Calculated properties

Within r2SCAN+SOC, Ir7RhNi2 (P3m1) (remark: doubtful: the average over energy may be far from the value at the Fermi level itself, and can even change the other way) is found to have a density of states within about 0.2 eV of the Fermi level of 1.279 states/eV per atom.